Calculated properties

Compound; System; Functional; Remark; log10 of the vacancy hop rate (s⁻¹), lowest-barrier hop, charge state 0, 100 °C; log10 of the vacancy hop rate (s⁻¹), lowest-barrier hop, charge state 0, 250 °C; log10 of the vacancy hop rate (s⁻¹), lowest-barrier hop, charge state 0, 400 °C
an O vacancy in amorphous InGaZnO4 (cooled at 270 K/ps); mean over sites; HISS + transition-state theory with r2SCAN prefactors; "a learned potential made the glass; not checked against measurements; in r2SCAN it would probably ionise first at most sites; a larger cell would probably lower r2SCAN's barrier at most sites"; -11.1; -3.9; 0.1